First-principles data

crystal	theory	remark	base-10 logarithm of the forward reaction rate constant in s⁻¹ at 200 °C	base-10 logarithm of the forward reaction rate constant in s⁻¹ at 300 °C	base-10 logarithm of the forward reaction rate constant in s⁻¹ at 400 °C
the reaction Al(CH3CH(CH2)CH3)3Cl* → Al(CH3CH(CH2)CH3)3* + Cl* on Al-terminated D023-ZrAl3(110)	harmonic transition-state theory on optB88-vdW//rev-vdW-DF2	the same calculation in rev-vdW-DF2 missed its lab check on barriers; a reactant or product has no intact minimum	9.1	9.8	10.3